compound	symmetry	system	method	remark	result
SnRh4Y2Mg2Si3	C2/m, no. 12	-	HSE06	-	mean density of states in a window of roughly ±0.4 eV centred on EF 0.354 states/eV per atom
CrAu2	I4/mmm	+1.2% uniaxial strain along [001]	PBEsol	-	mean density of states in a window of roughly ±0.4 eV centred on EF 0.685 states/eV per atom; max. atomic spin moment ms 3.349 μB; orbital moment m_orb of the most strongly magnetic element -0.043 μB; elastic strain energy 0.924 meV atom⁻¹; uniaxial tensile stress (negative in compression) 1.674 GPa
CuRuCaSi2	F222, no. 22	I-4m2 ordering	vdW-DF2	-	mean density of states in a window of roughly ±0.4 eV centred on EF 0.554 states/eV per atom
Bi5Ga	C2/c, no. 15	at 6 GPa	HSE06+D3(BJ)	-	mean density of states in a window of roughly ±0.4 eV centred on EF 0.436 states/eV per atom
AuNi4Mn	P-1, no. 2	using the MnPd4Au cell parameters	r2SCAN	-	mean density of states in a window of roughly ±0.4 eV centred on EF 0.992 states/eV per atom; spin polarisation in the vicinity of the Fermi level -61.86 %; max. atomic spin moment ms 4.427 μB
Ni8Pd2CoMn	P-1, no. 2	under biaxial strain of +0.8% in the (001) plane	HSE06	-	mean density of states in a window of roughly ±0.4 eV centred on EF 0.250 states/eV per atom; spin polarisation in the vicinity of the Fermi level -17.87 %; max. atomic spin moment ms 4.029 μB
AlIrNbLi	P4/nmm, no. 129	-	HSE06	-	mean density of states in a window of roughly ±0.4 eV centred on EF 0.260 states/eV per atom
Ga6N3P2As	Pmm2, no. 25	-	vdW-DF-C09	-	mean density of states in a window of roughly ±0.4 eV centred on EF 0.062 states/eV per atom
PtTaSe4	P-3m1, no. 164	P-3m1 atomic arrangement with 0% mixed pairs	LAK	-	mean density of states in a window of roughly ±0.4 eV centred on EF 0.284 states/eV per atom
InBi4Se7	P-3m1	+2% biaxial strain in the (0001) plane, other dimensions held	r2SCAN-L	doubtful: the average over energy may be far from the value at the Fermi level itself, and can even change the other way	mean density of states in a window of roughly ±0.4 eV centred on EF 0.243 states/eV per atom
HfZrSbAs	P63mc	-	r2SCAN	-	mean density of states in a window of roughly ±0.4 eV centred on EF 0.287 states/eV per atom; relative energy vs. P-6m2 ordering -1.009 meV atom⁻¹
Ni5Si2	C2/c, no. 15	using the Pd5Si2 cell parameters	r2SCAN	-	mean density of states in a window of roughly ±0.4 eV centred on EF 0.767 states/eV per atom
Ru3AgNi2Pt2	P1, no. 1	-	r2SCAN	doubtful: the average over energy may be far from the value at the Fermi level itself, and can even change the other way	mean density of states in a window of roughly ±0.4 eV centred on EF 1.289 states/eV per atom
Cu13Pd2	P-1, no. 2	under biaxial strain of +1.5% in the (001) plane	HISS	-	mean density of states in a window of roughly ±0.4 eV centred on EF 0.228 states/eV per atom
HfSc2Sr3O9	P-3m1, no. 164	-	LDA	-	mean density of states in a window of roughly ±0.4 eV centred on EF 0.727 states/eV per atom
Sc2Ti2BiSb	I4mm	-	r2SCAN+SOC	-	mean density of states in a window of roughly ±0.4 eV centred on EF 1.059 states/eV per atom